First-principles data

According to r2SCAN+rVV10 on rev-vdW-DF2 geometries, an ordered monolayer of the alcohol C4H10O (R-OH → RO* + H*, R = butyl, H* on a surface anion) on unfunctionalized RuO2(110) (remark: not checked against measurements; r2SCAN+rVV10's magnetism here may be an artefact; a small difference, which magnifies errors; at one density or more, protons moved, so the layer isn't quite the equation's product; at one density or more, without spin, though the layer may be magnetic) has a ΔE_rxn per additional molecule for a coverage change from 3.40 to 5.10 nm⁻² (exothermic if negative) of -1.5 eV. At the r2SCAN+rVV10 on rev-vdW-DF2 geometries level, an ordered monolayer of the silanetriol C4H12O3Si (O-H* + R-Si(OH)3 → O-Si(OH)2R* + H2O, R = butyl) on hydroxylated monoclinic HfO2(-111), with 2.3 terminal OH and 2.3 bridging OH per nm² (remark: not checked against measurements; the silanes aren't cross-linked; a small difference, which magnifies errors; at one density or more, protons moved, so the layer isn't quite the equation's product; at one density or more, includes a rearrangement of the surface) shows a ΔE_rxn per additional molecule for a coverage change from 2.29 to 4.58 nm⁻² (exothermic if negative) of -1.0 eV. According to optB88-vdW on rev-vdW-DF2 geometries, an ordered monolayer of the phosphonic acid C12H27O3P (R-PO(OH)2 → RPO3H* + H*, R = dodecyl, H* on a surface anion) on clean rutile SnO2(110) slab (remark: not checked against measurements; sensitive to the slab's thickness; a small difference, which magnifies errors; at one density or more, a proton has passed between the heads, so the equation gives their average form; at one density or more, protons moved, so the layer isn't quite the equation's product) has a ΔE_rxn per additional molecule for a coverage change from 2.33 to 3.11 nm⁻² (exothermic if negative) of -3.7 eV. At the rev-vdW-DF2 level, an ordered monolayer of the phosphonic acid C6H2F5O3P (R-PO(OH)2 → RPO3H* + ½ H2, R = pentafluorophenyl) on adsorbate-free Cu(100) surface (remark: not checked against measurements; a small difference, which magnifies errors) shows a ΔE_rxn per additional molecule for a coverage change from 2.63 to 3.16 nm⁻² (exothermic if negative) of -2.6 eV and a ΔE_rxn per additional molecule for a coverage change from 3.16 to 3.94 nm⁻² (exothermic if negative) of -2.5 eV. At the rev-vdW-DF2 level, an ordered monolayer of the amine C6H7N (R-NH2 → RNH2*, R = phenyl) on adsorbate-free Re(0001) surface (remark: not checked against measurements; a small difference, which magnifies errors; at one density or more, not every molecule is bonded to the surface) shows a ΔE_rxn per additional molecule for a coverage change from 4.36 to 5.08 nm⁻² (exothermic if negative) of 0.1 eV. At the optB88-vdW on rev-vdW-DF2 geometries level, an ordered monolayer of the phosphonic acid C8H19O3P (R-PO(OH)2 → RPO3H* + ½ H2, R = octyl) on bare Ta(110) (remark: not checked against measurements; a small difference, which magnifies errors) shows a ΔE_rxn per additional molecule for a coverage change from 3.72 to 4.35 nm⁻² (exothermic if negative) of -4.1 eV and a ΔE_rxn per additional molecule for a coverage change from 4.35 to 5.21 nm⁻² (exothermic if negative) of -3.4 eV. At the optB88-vdW on rev-vdW-DF2 geometries level, an ordered monolayer of the thiol C4H10S (R-SH → RS* + H*, R = butyl, H* on a surface anion) on unfunctionalized MgO(100) (remark: not checked against measurements; a small difference, which magnifies errors; at one density or more, protons moved, so the layer isn't quite the equation's product) shows a ΔE_rxn per additional molecule for a coverage change from 3.25 to 3.79 nm⁻² (exothermic if negative) of -0.6 eV and a ΔE_rxn per additional molecule for a coverage change from 3.79 to 4.55 nm⁻² (exothermic if negative) of -1.3 eV. According to rev-vdW-DF2, an ordered monolayer of the phosphonic acid C10H6F17O3P (R-PO(OH)2 → RPO3H* + ½ H2, R = 1H,1H,2H,2H-perfluorodecyl) on adsorbate-free Rh(111) surface (remark: not checked against measurements; a small difference, which magnifies errors) has a ΔE_rxn per additional molecule for a coverage change from 2.30 to 2.68 nm⁻² (exothermic if negative) of -2.9 eV and a ΔE_rxn per additional molecule for a coverage change from 2.68 to 3.22 nm⁻² (exothermic if negative) of -2.4 eV. According to optB88-vdW on rev-vdW-DF2 geometries, an ordered monolayer of the phosphonic acid C12H27O3P (R-PO(OH)2 → RPO3* + H2, R = dodecyl) on adsorbate-free Al(111) surface (remark: not checked against measurements; a thicker slab binds a little more weakly; a small difference, which magnifies errors; at one density or more, the molecules pull a cation off the surface, and may etch it) has a ΔE_rxn per additional molecule for a coverage change from 4.15 to 4.84 nm⁻² (exothermic if negative) of -11.3 eV. According to BEEF-vdW on rev-vdW-DF2 geometries, an ordered monolayer of the alkene C12H7F17 (C-H* + R-CH=CH2 → C-CH2CH2R*, R = 1H,1H,2H,2H-perfluorodecyl) on diamond(111) fully terminated by H, one H per top-layer C atom (remark: not checked against measurements; a small difference, which magnifies errors) has a ΔE_rxn per additional molecule for a coverage change from 2.61 to 3.04 nm⁻² (exothermic if negative) of -1.0 eV and a ΔE_rxn per additional molecule for a coverage change from 3.04 to 3.65 nm⁻² (exothermic if negative) of -0.6 eV. At the rev-vdW-DF2 level, an ordered monolayer of the sulfonic acid C10H5F17O3S (R-SO3H → RSO3* + ½ H2, R = 1H,1H,2H,2H-perfluorodecyl) on adsorbate-free Co(0001) surface (remark: not checked against measurements; a small difference, which magnifies errors) shows a ΔE_rxn per additional molecule for a coverage change from 2.72 to 3.17 nm⁻² (exothermic if negative) of -1.8 eV and a ΔE_rxn per additional molecule for a coverage change from 3.17 to 3.81 nm⁻² (exothermic if negative) of -2.1 eV. According to optB88-vdW on rev-vdW-DF2 geometries, an ordered monolayer of the amine C8H19N (R-NH2 → RNH2*, R = octyl) on unfunctionalized GaN(10-10) (remark: not checked against measurements; a small difference, which magnifies errors; at one density or more, protons moved, so the layer isn't quite the equation's product) has a ΔE_rxn per additional molecule for a coverage change from 2.43 to 3.04 nm⁻² (exothermic if negative) of -4.1 eV and a ΔE_rxn per additional molecule for a coverage change from 3.04 to 4.06 nm⁻² (exothermic if negative) of -2.2 eV. At the optB88-vdW on rev-vdW-DF2 geometries level, an ordered monolayer of the amine C4H11N (R-NH2 → RNH2*, R = butyl) on unfunctionalized Cu2O(111) (remark: not checked against measurements; a non-stoichiometric surface may be more stable; a small difference, which magnifies errors; at one density or more, not every molecule is bonded to the surface; at one density or more, includes a rearrangement of the surface) shows a ΔE_rxn per additional molecule for a coverage change from 3.23 to 4.84 nm⁻² (exothermic if negative) of -0.9 eV. According to rev-vdW-DF2, an ordered monolayer of the carboxylic acid C11H5F17O2 (R-COOH → RCOO* + H*, R = 1H,1H,2H,2H-perfluorodecyl, H* on a surface anion) on clean rutile TiO2(110) slab (remark: not checked against measurements; sensitive to the slab's thickness; a small difference, which magnifies errors; at one density or more, protons moved, so the layer isn't quite the equation's product) has a ΔE_rxn per additional molecule for a coverage change from 2.61 to 3.49 nm⁻² (exothermic if negative) of -1.6 eV.